At the PBEsol ΔSCF on r2SCAN geometries level, a complex of Sc replacing Al and Sc replacing Al in wurtzite AlN in P6₃mc, hexagonal (charge 0, atom: Sc with 5 N at 2.04 to 2.88 Å, part of the defect) (remark: such values missed their lab check, which had only other elements) shows a Sc 2p XPS chemical shift vs. Sc on the Al site (q = 0) of -0.07 eV.